First-principles data

Task: estimate the r2SCAN+rVV10 on rev-vdW-DF2 geometries result for an ordered monolayer of the silanetriol C12H25F3O3Si (O-H* + R-Si(OH)3 → O-Si(OH)2R* + H2O, R = 12,12,12-trifluorododecyl) on α-quartz SiO2(0001) with a surface concentration of geminal silanols of 9.7 × 10¹⁴ cm⁻² (coverage 3.25 molecules nm⁻², 2 per surface cell) (remark: this kind of calculation missed its lab check; such changes were mostly too negative; the silanes aren't cross-linked).
Answer: change in work function on coating (the step in the vacuum level, with no band bending) 1.35 eV

Q: What does BEEF-vdW on rescaled rev-vdW-DF2 geometries give for one bromine atom incorporated on the molybdenum sublattice of Mo3Si at 2.4 Å below the silicon-terminated (110) face (remark: the same calculation in rev-vdW-DF2 missed its lab check on pure metals; metastable, as a structure with a displaced host atom lies over 1 eV lower)?
A: The substitution energy (Br taken from gaseous HBr minus ½ H2, Mo returned to solid Mo) is 5.04 eV and the segregation energy (from the like site 4.1 Å deep, negative if this site is favored) is 0.09 eV.

Q: What does DFT-PBEsol give for vacancy-compensated Sr-doped Pca2₁ HfO2, Sr on 3.12% of cation sites and vacancies on 1.56% of O sites (in-plane cell vectors of the polar phase's (111) plane scaled by -2% biaxial strain, own orientation of lowest energy, one special quasi-random Hf31SrO63 cell) (remark: not checked against measurements)?
A: The shortest edge of the pseudocubic cell is 4.988 Å, the middle edge of the pseudocubic cell is 5.033 Å and the longest edge of the pseudocubic cell is 5.195 Å.

Q: What does DFT (r2SCAN) give for Zn-Zr co-doped wurtzite Al0.75Sc0.25N with 2.08% Zn and 2.08% Zr on the cation sites (σ = 0, single SQS configuration, Al34Sc12ZrZnN48)?
A: The static permittivity perpendicular to c (at fixed strain) is 9.35 and the static permittivity along c (at fixed strain) is 12.37.

Task: estimate the scalar-relativistic ωB97M-V result for an isolated pair of neutral Y and Nb atoms (lowest electronic state found, relative to the separate atoms) (remark: not checked against measurements).
Answer: interaction energy (0.8 Å apart) 492.4 eV, interaction energy (0.9 Å apart) 310.8 eV, interaction energy (1 Å apart) 197.6 eV, interaction energy (1.1 Å apart) 125.3 eV, interaction energy (1.2 Å apart) 79.97 eV and interaction energy (1.3 Å apart) 50.45 eV

Task: estimate the HISS result for an O vacancy in amorphous InGaZnO4 of low density (5.24 g/cm³) (168-atom sample no. 3, Fermi level at the conduction band minimum, against ½O2) (remark: a learned potential made the glass; not checked against measurements).
Answer: formation energy at the most stable site (charge 0) 2.53 eV

Task: estimate the PBEsol (partly with r2SCAN force constants) + T-matrix and Boltzmann transport result for Na_Mg in rock-salt MgO (charge state -1, free-carrier scattering neglected, defect concentration 1 × 10²⁰ cm⁻³) (remark: the same calculation in r2SCAN missed its lab check on dopants that give free carriers; the defect's scattering is probably a little low).
Answer: lattice thermal conductivity at 300 K (free paths limited by boundaries to 20 nm) 18.7 W/(m K), lattice thermal conductivity at 300 K (free paths limited by boundaries to 100 nm) 30.8 W/(m K) and lattice thermal conductivity at 300 K (free paths limited by boundaries to 1000 nm) 41.8 W/(m K)

Task: estimate the B3LYP-D4/C-PCM result for the second transition state in the aqueous cleavage of the Y-O bond of Y(OH)2(H2O)-OSi(OH)3 (a cluster model of a silicate of Y) by HCl (3 further explicit waters, etchant at 1 mol/L, its parts already together, a path on which the metal first binds the new group; at this point: Y-O breaks).
Answer: Y-O distance (bond to the leaving group) 3.104 Å and magnitude of the imaginary frequency 97 cm-1

Q: What does r2SCAN on HSE06 geometries give for the (C_Si–Au_Si) defect complex in c-Si (charge 0, spin 1/2, about Cs symmetry, nucleus: Si with 3 Si at 2.35 Å and 1 Au at 2.52 Å, with the most spin) (remark: the isotropic part lacks core polarization)?
A: The isotropic ²⁹Si hyperfine coupling a is -184 MHz and the axial ²⁹Si hyperfine coupling b (A∥ = a + 2b) is -31.5 MHz.

Task: estimate the CCSD(T)//ωB97X-D3(BJ) result for the reaction TiF2(OH)2(g) + e⁻ → TiF(OH)2⁺(g) + F(g) + 2e⁻ (remark: not checked against measurements).
Answer: thermochemical threshold energy at 0 K 13.75 eV

Q: What does scalar-relativistic CCSD(T) give for a two-atom system of uncharged He and Pb in free space (lowest-energy state found, with respect to the isolated atoms) (remark: not checked against measurements; lacks spin-orbit coupling, which matters here)?
A: The interaction energy (2 Å apart) is 0.506 eV, the interaction energy (2.2 Å apart) is 0.211 eV, the interaction energy (2.4 Å apart) is 0.075 eV and the interaction energy (2.6 Å apart) is 0.016 eV.

Task: estimate the DFT-PBEsol result for an adsorbed Ag6 cluster on otherwise adsorbate-free wurtzite ZnO(10-10) (unreacted with the surface) (remark: the same calculation in r2SCAN+rVV10 missed its lab check).
Answer: energy of the heaped or upright form less the flat-lying form -0.06 eV